Calculated properties

Calculations on an extra Ag atom in amorphous Zr2Al2O7 (charge 0, mean over cells' lowest sites) with HSE06 on r2SCAN geometries (remark: not checked against measurements; a learned potential made the glass; charge or spin leaves the guest in some cells) yield a solution energy with a gas-phase Ag atom as reference of 0.87 eV.
With RPBE//rev-vdW-DF2, we obtain for the reaction Mo(CH2CHCH2)Cp(CO)2* → Mo(cyclo[CCHCHCHCH])(CH2CHCH2)(CO)2* + H* on Mo(110) precovered with 9.1 CO per nm² (1.75 nm² surface supercell) (remark: the barrier may be far too high, as the path may not begin at the reactant's lowest pose; the reactant is unbound in this method, so this means little) an energy barrier for the surface reaction from the adsorbed initial state of 2.63 eV.
Calculations on the defect pair of silicon and off-center fluorine, each replacing one ruthenium atom, in Ru (space group P6₃/mmc) (96-site cell, d_pair = 2.38 Å, site-to-site distance 2.65 Å, no host neighbors in common, CN(F–Ru) = 2) with RPBE on rescaled r2SCAN geometries (remark: the same calculation in r2SCAN missed its lab check on indium's pairs in Cu and Ag; may include binding to the vacancy beside F; the interaction reaches far, so further shells and periodic images may matter) yield a binding energy E_b (positive values indicate an attractive interaction) of 0.445 eV.
Calculations on the reaction Co(Me-amd)2* → Co(CH3NC(CH2)NCH3)(Me-amd)* + H* on Si-terminated CoSi2(111) precovered with 6.1 Co per nm² (1.49 nm² cell, Me-amd: N,N'-dimethylacetamidinate) with harmonic transition-state theory on rev-vdW-DF2 (remark: this method missed its lab check on clean surfaces' barriers; the program warned about an electronic state; may be too fast, as any rise to the separated fragments isn't counted) yield a log10 of the rate constant of the forward reaction in s⁻¹ at 200 °C of 6.7, a log10 of the rate constant of the forward reaction in s⁻¹ at 300 °C of 7.6, a log10 of the rate constant of the forward reaction in s⁻¹ at 400 °C of 8.3 and a log10 γ at 300 °C, γ = reaction probability per gas-surface collision of 0.0.
With ωB97M-V//ωB97X-D3(BJ), we obtain for the gas-phase abstraction Ru(Me-amd)2(CO)2 + OH → Ru(CH3NC(CH2)NCH3)(Me-amd)(CO)2 + H2O (Me-amd: N,N'-dimethylacetamidinate) an Eckart-barrier tunneling enhancement factor at the highest saddle point at 100 °C of 1.4, an Eckart-barrier tunneling enhancement factor at the highest saddle point at 200 °C of 1.2, an Eckart-barrier tunneling enhancement factor at the highest saddle point at 300 °C of 1.2 and an Eckart-barrier tunneling enhancement factor at the highest saddle point at 400 °C of 1.1.
Calculations on the reaction BCl* → B* + Cl* (decomposition of an adsorbed fragment; the group's Cl moves to a surface Ge atom that is two bonds from its site) bridging the two atoms of one dimer (Ge and Ge) on Ge-capped Si(001)-(2×1) surface, otherwise clean (2.36 nm² surface cell) with r2SCAN+rVV10 (remark: the reference surface isn't in its lowest form; so low a frequency is only rough) yield a lower bound on the magnitude of the unstable-mode frequency at the transition state of 159 1/cm.
Calculations on an O atom (bonded to 2 Ga and 1 Zn at 1.82 to 2.03 Å) in amorphous Ga-Zn-O with Ga:Zn = 5:1 (defect-free, melt-quenched sample 4) with r2SCAN with semicore states (remark: such values missed their lab check; a learned potential made the glass) yield a ¹⁷O C_Q of 4.18 MHz.
With DFT (PBEsol), we obtain for the [-12-10]-oriented step edge, as found on vicinal surfaces inclined toward (0001), on the (10-11) face of Co (space group P6₃/mmc) (vicinal surface: (30-34), unreconstructed, step height: one layer, terrace width: 14.5 Å, terrace termination: short d_12, edge termination: lowest PBEsol energy, min. CN: 7 (Co), reported site: Co with CN 7, r_cut = 2.92 Å) an outward displacement from the bulk position normal to the vicinal surface of -0.10 angstrom, a mean bond strain with respect to the bulk crystal of -1.9 %, a mean energy of the filled d states (E_F set to zero) of -2.03 eV and an atomic magnetic moment of 1.83 μB.
With G0W0@ωB97X-D3(BJ)//ωB97X-D3(BJ), we obtain for gaseous W(CO)4(OH2) (name: aquatetracarbonyltungsten) (remark: not checked against measurements) an electron binding energy of occupied level 7, numbered downward from the highest with degenerate levels taken together of 14.5 eV, an electron binding energy of occupied level 8, numbered downward from the highest with degenerate levels taken together of 15.3 eV, an electron binding energy of occupied level 9, numbered downward from the highest with degenerate levels taken together of 15.6 eV, an electron binding energy of occupied level 10, numbered downward from the highest with degenerate levels taken together of 17.6 eV, an electron binding energy of occupied level 11, numbered downward from the highest with degenerate levels taken together of 18.2 eV and an electron binding energy of occupied level 12, numbered downward from the highest with degenerate levels taken together of 18.2 eV.
With ωB97M-V/SMD//B3LYP-D4, we obtain for the aqueous VO(OH)₂-OVO(OH)₂ + F⁻ reaction (V–O cleavage, V₂O₅ cluster model) (extra explicit waters: 3, etchant: 1 M, path: new group binds to the metal first) (remark: this method missed its lab check; includes the metal's uptake of water; the metal may hold too few waters; forms with a further bridge, which can be much lower, were left out) a ΔE_el of the intermediate vs. separated reactants (scissile bond intact, new non-aqua ligand on the metal) of -101.5 kJ mol⁻¹.
With r2SCAN+rVV10, we obtain for the etch step (*O)3SiF + HF(g) + NH3(g) → (*O)2SiF2 + *OH + NH3(g) (HF breaking the Si-O back bond, with NH3 as the proton's relay) on amorphous SiO₂ terminated with free OH groups at 1.4 per nm² (reacting Si: initial d(Si-F) = 1.58 Å, d(Si-O) = 1.62, 1.64, 1.66 Å, 1.66 Å bond broken, 1.45 nm² supercell) (remark: one patch of a glass that a learned potential made; one site of one small amorphous model; other bonds change too; the surface is metastable, as it has a lower form) a slab HOMO energy vs. vacuum after reaction, with any gas-phase product removed of -7.65 eV, a lowest unoccupied energy level of the slab relative to vacuum after the reaction step and removal of any gaseous product of -1.92 eV and an outward surface dipole change per cell from before to after the step, with any gas-phase product removed of 0.02 e Å.
Calculations on the manganese–arsenic complex (Mn_Ga–As_N) in wurtzite GaN (space group P6₃mc) (lowest-energy structure taken separately for each charge) with HSE06 hybrid DFT (remark: not checked against measurements) yield a lowest eigenvalue of the elastic dipole tensor in charge state +1, with the Fermi level at the VBM (positive for lattice expansion) of 12.7 eV, a median eigenvalue of P_ij for q = +1 and E_F = E_v (positive = lattice expansion) of 18.8 eV and a P_1 in the +1 charge state for E_F = E_v (elastic dipole principal values ordered P_1 ≥ P_2 ≥ P_3, positive for dilatation of the crystal) of 26.0 eV.
Calculations on perovskite-type NaTaO₃ (single-domain P-1 film, (110) orientation, biaxial strain of 0%, a ≤ b in pseudocubic notation, fixed cell at 0 K) with r2SCAN+rVV10 with PBEsol's Born charges and ε∞ (remark: this method missed its lab check; the soft mode is very sensitive to the pseudopotentials) yield an effective out-of-plane k value over ±1 MV/cm of 117, an out-of-plane ΔP at 1 MV/cm of 10.28 μC cm⁻² and an out-of-plane W_st at 1 MV/cm of 4.85 J/cm³.
Calculations on bilayer ZnCl₂ with CdI₂-type layers stacked antiparallel in AbC AcB order (sites labeled bottom to top, uppercase for anions and lowercase for cations) with HSE06-D3(BJ) on r2SCAN+rVV10 geometries (remark: not checked against measurements) yield a ΔV (top vacuum − bottom vacuum) of -2.6 mV.
Calculations on the ligand transfer F* + AlCl(CH3)2 → CH3* + AlFCl(CH3), which hands CH3 to a top Sc atom (originally bonded to 5 F; already with 1 CH3 in place of as many F) on fivefold site of ScF₃(100) (surface unit cell of 1.62 nm²) with ωB97M-V//r2SCAN+rVV10 (remark: r2SCAN+rVV10 missed its lab check on barriers; a higher saddle may lie on the way; a lower path may exist; other bonds change too) yield a reaction barrier with respect to the adsorbed reactant of 2.16 eV, a transition-state energy relative to the separated reactants of -0.20 eV and a reverse barrier height referenced to the adsorbed products of 0.21 eV.
With HSE06 on r2SCAN geometries, we obtain for the O atom (of those within 4 Å) whose 1s level changes most at an O vacancy (charge +2) in non-crystalline In–Ga–Zn oxide with [In]:[Ga]:[Zn] = 1:4:1 (remark: such values missed their lab check; a learned potential made the glass; most sites include a lasting rearrangement of the glass) an average absolute ¹⁷O quadrupole coupling constant C_Q for 34 sites of 4.96 MHz, a ¹⁷O NMR quadrupolar coupling magnitude abs(C_Q), lowest of 34 sites of 2.17 MHz, a ¹⁷O C_Q magnitude (max of 34 sites) of 7.67 MHz, a ¹⁷O C_Q magnitude std. dev. (1σ, 34 sites) of 1.36 MHz, a 4-site mean of the magnitude of C_Q = eQV_zz/h for O-17 bound to 2 Ga and 1 Zn of 5.59 MHz and an average absolute quadrupolar coupling constant C_Q of O-17, 11 sites bonded to 3 Ga of 5.66 MHz.
With PBEsol + harmonic transition-state theory on rescaled r2SCAN geometries and vibrations, we obtain for sulfur interstitial migration in Ti₂N (space group P4₂/mnm) (kick-out configuration with S in place of N at the energy minimum, transport along the fastest axis [001]) (remark: not checked against measurements; the lowest interstitial has a host atom off its site, which may take a high barrier to reach; in the undisturbed crystal it would dissolve less, bind to vacancies more strongly and perhaps move faster; one saddle of the network is mostly a move of host atoms, with an assumed prefactor; reaching this path from the most stable site may cost more) a log₁₀ D (D in m²/s) at 100 °C of -15.5, a log₁₀ D (D in m²/s) at 400 °C of -11.8, a log₁₀ D (D in m²/s) at 800 °C of -10.1, an apparent activation energy of the diffusion coefficient at 400 °C of 0.62 eV and a log10 D_0 (D_0 in m²/s, T = 400 °C) of -7.2.
With DD-r2SCAN, we obtain for Sb on Y's site in cubic Y2O3 (space group Ia-3) (on the Y site with 6 O neighbours at a mean 2.28 Å, net spin 1 μB at charge -1 and 0 μB at charge -2) (remark: one charge is never the lowest (negative U); such barriers missed their lab check, and real ones can be far lower) an E_b,n (classical, CC diagram, q = -1 before capture) of 0.09 eV and a non-radiative electron-capture barrier by Marcus theory, starting from charge state -1 of 0.12 eV.
Calculations on a Zn atom (bonded to 4 O; to 5 O without the defect; 2.86 Å from the defect) at interstitial H (charge -1; as H on metal; nearest metals Ga at 1.6 Å, In at 2.1 Å, Zn at 2.9 Å, Zn at 3.4 Å and Zn at 3.4 Å) in amorphous In-Ga-Zn oxide (In:Ga:Zn = 1:2:1) with r2SCAN meta-GGA (remark: such values missed their lab check; a learned potential made the glass; usually not the lowest form at this charge; includes a lasting rearrangement of the glass) yield a C_Q (e²qQ/h) of ⁶⁷Zn of -14.1 MHz and an asymmetry parameter of the nuclear quadrupole interaction of 0.40.
With DD-RSH-CAM, we obtain for palladium incorporated on the strontium sublattice in cubic SrTiO₃ (remark: less sure for a partly filled d or f shell; a charge may not be stable) a charge-state transition level (2+/+) referenced to the VBM of 1.30 eV, a charge-state transition level (2+/+) under the CBM of 2.97 eV, a charge-state transition level (+/0) referenced to the VBM of 1.39 eV and a charge-state transition level (+/0) under the CBM of 2.88 eV.
With rev-vdW-DF2, we obtain for Al(iPr-amd)(C2H5)2 adsorbed on Al-terminated NiAl(100) (iPr-amd: N,N'-diisopropylacetamidinate) (remark: this method missed its lab check on binding energies; a bond is so stretched that an adsorbate may be little more than its pieces) a harmonic Gibbs free energy of adsorption at 10 Pa and 200 °C of -0.44 eV, a harmonic Gibbs free energy of adsorption at 10 Pa and 300 °C of -0.07 eV and a harmonic Gibbs free energy of adsorption at 10 Pa and 400 °C of 0.30 eV.
With DD-PBE0 on HSE06 geometries, we obtain for Os on Al's site in α-Al2O3 (space group R-3c) (charge +1, spin 1, about C1 symmetry, nucleus: Os with 6 O at 1.94 to 2.02 Å, part of the defect and with the most spin) (remark: transition-metal guests' couplings missed their lab check; not fully relaxed; much of the isotropic part may be the PAW potential's error; the PAW potential made test molecules' isotropic parts too large; the orbital term is left out, and may be large; the isotropic part lacks core polarization) an A_iso(¹⁸⁹Os) of -404 MHz.
With DFT (PBEsol), we obtain for adsorbed atomic N on the (111) surface of Al (space group Fm-3m) (unreconstructed, with the B step (close-packed, with a triangular microfacet), on the vicinal (332) surface with terraces 13.1 Å wide, one N per 8.5 Å of step, with N at the step, in an fcc hollow, bonded to 2 Al of the step's edge and 1 Al of the terrace) (remark: converged only to about 0.04 eV) a change in work function (Φ − Φ_clean) of 0.11 eV.
With r2SCAN+rVV10, we obtain for the etch step I(g) → I (on its neighbour Ge), with the surface's Ge-Ge (the named bond) parted, and Ge-H formed (the first reaction of I• near the Ge-Ge dimer bond of (*Ge)2(*GeH)GeI) on Ge(100)-(2×1), with one H on each dimer atom (1.28 nm² cell) a Ge-I separation at the saddle point (bond formed in the reaction) of 2.93 angstrom and an ω_imag at the TS, lower bound on its absolute value of 37 1/cm.
Calculations on the product complex of the gas-phase protolysis RuCp2 + CH3C(O)OH → Ru(CH3C(O)O)Cp + CpH (2S+1 = 1) with PBE0-D3(BJ)//ωB97X-D3(BJ) (remark: not checked against measurements) yield an enthalpy relative to the separated reactants at 298 K of 96.2 kJ mol⁻¹.
Calculations on palladium incorporated on the indium sublattice in zinc-blende InP (spin magnetic moments of 2 and 1 μB in charge states -1 and -2, respectively) with HSE06 hybrid DFT (remark: the spin is unsure; such values missed their lab check) yield an emission FWHM at 0 K for hole capture in charge state -2 of 0.13 eV.
Calculations on Ni on Ti's site in anatase TiO2 (space group I41/amd) with DD-RSH-CAM (remark: this charge state isn't settled) yield a Ni off-site displacement, q = +4 of 0.40 angstrom.
With ωB97X-D3(BJ), we obtain for the pre-reactive complex for gas-phase ligand exchange between RuCl₂(CO)₃ and Zn(C₂H₅)₂ to form Ru(C₂H₅)Cl(CO)₃ and Zn(C₂H₅)Cl (2S+1 = 1) a distance between the Zn and Cl atoms that become bonded in the reaction of 2.63 angstrom and a Mayer bond order (MBO) of the Zn–Cl bond created during the reaction of 0.24.
With r2SCAN meta-GGA, we obtain for the silicon–bismuth complex (Siᵢ–Bi_Si) in Si-I (lowest-energy structure taken separately for each charge) a relaxation volume ΔV_rel of the 0 charge state of 27.2 Å^3, a lowest (most negative or least positive) strain derivative of the formation energy among defect orientations, (001) biaxial tension, q = 0 of -321 meV/%, a biaxial strain coefficient of the defect formation energy ((001) plane, tensile positive), highest value over all orientations, charge state 0 of 16 meV/%, a strain derivative of the defect formation energy for uniaxial stress along [110] (tensile strain positive), charge state 0, minimum over defect orientations of -192 meV/% and a rate of change of the formation energy with uniaxial-stress tensile strain along [110], q = 0, highest value over orientations of 9 meV/%.
Calculations on the product complex of the gas-phase protolysis Rh(Me-amd)(CO)2 + PH3 → Rh(PH2)(CO)2 + HMe-amd (singlet; HMe-amd: N,N'-dimethylacetamidine, Me-amd: N,N'-dimethylacetamidinate) with ωB97X-D3(BJ) yield a distance between the H and N atoms that become bonded in the reaction of 1.01 angstrom and a Mayer bond order (MBO) of the H–N bond created during the reaction of 0.94.
Calculations on a T-phase (P42/nmc) HfO₂ (101) film with 2 layers of metal ions and vacuum on both sides (Miller indices refer to a 3.6 × 3.6 × 5.2 Å cell, 4 O per 45 Å² cell on each surface replaced by 2 F each) with r2SCAN+rVV10 (remark: not checked against measurements; the film left that phase as it relaxed, and what it became depends on the search) yield a ⟨M–F⟩ bond length of 3-coordinated surface F atoms of 2.26 angstrom and an average Bader charge on surface F atoms bonded to 3 cations of -0.77 e.
With r2SCAN on r2SCAN+rVV10 geometries, we obtain for the reaction Si-Si + HCl → Si-Cl + H-Si of one molecule with one Si-Si bond in hydrogenated amorphous Si network (H₁₂Si₁₀₈) in which 10% of the atoms are H (lowest of all such bonds tested) (remark: barely checked against measurements; a learned potential made the glass; some cells of the glass have a lower form; probably about 0.2 eV too low, to judge by coupled cluster on molecules; the molecule may have easier ways to react; the attacked bond doesn't fully break) an energy of the transition state with respect to the separated reactants (free molecule and glass) of 0.22 eV.